Calculated properties

Ag2In3 (1 0 0) in P4/mbm, 11.2 Å slab by DFT-LDA (remark: doubtful) -> E_vac − EF 4.38 eV